Simulation summary

compound	space group	case	method	result
C4H8N2S2	C2/c	at 6 GPa	HISS	calculated minimum direct energy gap 5.572 eV; harmonic average of the effective mass of holes over crystal directions 2.143 mₑ
zirconium titanium carbide (ZrTi2C3)	Immm	+1.2% shear, axes [100] and [001]	MS2	electronic density of states near the Fermi level (within about 0.2 eV) 0.138 states/eV per atom